Computed values

* bare Ru(0001), reaction HfCp(NMe2)3 → C11H22HfN3* + H* (by C-H scission; HfCp(NMe2)3 = (cyclopentadienyl)tris(dimethylamido)hafnium) at a full inhibitor layer of benzotriazole (bound by benzotriazole → C6H5N3*; 1.9 per nm²), less one molecule per cell,, 1.57 nm² cell: r2SCAN+rVV10 (remark: a spectator ligand has slipped on or left its metal) Bader charge of the reacting Ru atom at the transition state 0.06 e, Bader charge of the reacting C atom at the transition state 0.23 e, Bader charge of the reacting H atom at the transition state -0.06 e